DFT results

Compound, Space group, Theory, Formation energy per atom [eV per atom], measured
defect chalcopyrite cadmium aluminum selenide, "I-4, tetragonal", r2SCAN, -0.97, -
Na3SbS4, I-43m, r2SCAN, -0.94, -
Ti2Hg4N, "P-3m1, trigonal", r2SCAN, -0.60, -
YRu2, Fd-3m, PBE, -0.27, -
AlO(OH), Pmn21, r2SCAN+rVV10, -2.53, Al2O3(H2O) (α): formation enthalpy -479 kcal/mol (298 K)
KLaBe4N4, P4/nbm, r2SCAN, -1.17, -
Ag2HgO2, "I4/mmm, tetragonal", r2SCAN+rVV10, -0.17, -
Li2Be3SiN4, "P-3m1, trigonal", r2SCAN, -1.19, -
ZnBe3TeO7, R3m, r2SCAN, -2.03, -
BiCd2O2(PO4), "Pnma, orthorhombic", r2SCAN, -1.79, -
LiAcTe2, "P3m1, trigonal", r2SCAN+rVV10, -1.57, -
Ti8N5, "P-4m2, tetragonal", r2SCAN, -1.58, -